[HSE06+SOC] tungsten(IV) selenide (#187): undoped conductivity over relaxation time (a, 600 K) = 9.2e-06 ×10¹⁸ per Ω m s, undoped conductivity over relaxation time (c, 600 K) = 3.8e-06 ×10¹⁸ per Ω m s
[DFT-r2SCAN] Y5AgGa2 (#140): plasma frequency = 1.34 eV, rms Fermi velocity = 1.98 ×10⁵ m/s, resistivity times mean free path = 56.7 ×10⁻¹⁶ Ω m², lowest plasma frequency = 1.25 eV, highest plasma frequency = 1.38 eV, resistivity times mean free path along best axis = 54.2 ×10⁻¹⁶ Ω m²
[r2SCAN+rVV10 with HSE06 band edges] ZnMoTeO6 (#18), niobium substitutional on molybdenum, in the growth limit that most favours this defect: formation energy with Fermi level at valence band top (charge -1) = 3.25 eV
[DFT-r2SCAN] MnAuSn2 (#164), gold-197 Mössbauer spectra: quadrupole splitting (Au) = -1.04 mm/s, field gradient Vzz (Au) = -9.81 ×10²¹ V/m², field gradient's asymmetry (Au) = 0.00
[r2SCAN with HSE06 band edges] Y(SeO3)F (#11), interstitial oxygen, in the growth limit that most favours this defect: formation energy with Fermi level at valence band top (charge +2) = 1.27 eV, formation energy with Fermi level at valence band top (charge 0) = 1.15 eV
[r2SCAN+rVV10 with HSE06 band edges] Rh (111)/LaScO3 (010) interface: electron barrier = 3.25 eV
[DFT-r2SCAN] Sr3Pt2Si2 (#71): field gradient Vzz (Pt) = 16.1 ×10²¹ V/m², field gradient's asymmetry (Pt) = 0.99
[DFT-HSE06] AgCuZnSnTe4 (I-4), Sb on Sn's site: transition level above valence band (+1/0) = 0.14 eV, transition level below conduction band (+1/0) = 0.30 eV